Crystal; Case; Method; Remark; Mean change on doping in the bond vectors of cation layer 1, counted from the surface, mean of both faces [angstrom]; Mean change on doping in the bond vectors of cation layer 2, counted from the surface, mean of both faces [angstrom]; Mean change on doping in the bond vectors of cation layer 3, counted from the surface, mean of both faces [angstrom]
freestanding (010)-oriented Hf₀.₅Zr₀.₅O₂ thin film 6 cation layers thick, cut from the ferroelectric orthorhombic Pca2_1 phase; spontaneous polarization along c, alternate-plane Hf/Zr ordering, 2×1 surface cell, unterminated, 2 La_Hf and 1 V_O in a 53 Å² cell, dopants in the central cation layers; r2SCAN+rVV10; "not checked against measurements; the doped film is only metastable"; 0.08; 0.25; 0.39